Computed values

Task: estimate the r2SCAN result for Ag3AsO4 (C2/c).
Answer: frequency of the strongest IR mode 768 cm^-1, integrated IR intensity (strongest peak) 687 km/mol, total infrared intensity 3055 km/mol and maximum polar-mode LO frequency ω_LO 810 cm^-1

Q: What does r2SCAN and HSE06 give for cubic GdNiSb?
A: The frequency of the strongest IR mode is 165 cm^-1, the integrated IR intensity (strongest peak) is 264 km/mol, the total infrared intensity is 317 km/mol and the maximum polar-mode LO frequency ω_LO is 180 cm^-1.